r2SCAN+D4 gives LaOBr [P4/nmm] a magnetic moment per atom of 0.00 μB/atom.